Simulation summary

## tetragonal copper tantalum niobium telluride Cu6TaNbTe8 [P-4m2, No. 115]
r²SCAN+rVV10 results
mean Bader charge (Cu): 0.13 e
mean Bader charge (Ta): 1.38 e
mean Bader charge (Nb): 1.28 e
mean Bader charge (Te): -0.43 e

## orthorhombic intermetallic YRuCu [Cmcm, No. 63]
r2SCAN results
states at the Fermi level per eV per atom of its element (Y 4d): 0.64
states at the Fermi level per eV per atom of its element (Ru 4d): 0.78
states at the Fermi level per eV per atom of its element (Cu 3d): 0.097